NiInTiSe3 (P21/m) was studied in r2SCAN, where its barycentre of the filled part of the Ti 3d band referenced to the Fermi energy equals -2.51 eV, its 4p orbital population per Se atom (occupied states) equals 4.6 and its barycentre of the filled part of the Se 4p band referenced to the Fermi energy equals -3.57 eV.